tetragonal MoSi2(101) on monoclinic As2Se3(010) | r2SCAN+rVV10 (remark: this method failed a lab check: work of separation) | work of separation 1.17 J/m²
Pt(111) on TiO2(110) (brookite structure) | r2SCAN+rVV10 (remark: this method failed a lab check: a work of adhesion's change between two substrates) | work of separation 0.820 J/m² | work of adhesion (at most twice the metal's surface energy) 0.817 J/m² | contact angle 128 degrees
tetragonal Hf5Te4(110) on α-Bi2Ti4O11(100) | r2SCAN+rVV10 (remark: this method failed a lab check: work of separation) | work of separation 0.817 J/m²
4H-CdBr2(0001) [4H polytype] on tetragonal TlInSe2(110), fit 2 | r2SCAN+rVV10 | work of separation 0.183 J/m² | shortest distance across 3.65 Å | interface dipole -0.0685 eV
cubic CdS(100) on pyrite-type PtAs2(100) | r2SCAN+rVV10 | work of separation 0.942 J/m² | shortest distance across 2.56 Å | interface dipole -0.813 eV
orthorhombic SrSn(010) on hexagonal Ta4AlC3(0001) | r2SCAN+rVV10 | work of separation 1.67 J/m² | shortest distance across 2.77 Å | contact potential -2.78 eV
hexagonal NiAs(10-10) on monoclinic Sb2AsS2(20-1) | r2SCAN+rVV10 (remark: this method failed a lab check: work of separation) | work of separation 0.457 J/m²
Cu(001) in contact with bixbyite-structured In2O3(110) | r2SCAN+rVV10 (remark: this method failed a lab check: a work of adhesion's change between two substrates) | work of separation 1.67 J/m² | work of adhesion (at most twice the metal's surface energy) 1.67 J/m² | contact angle 100 degrees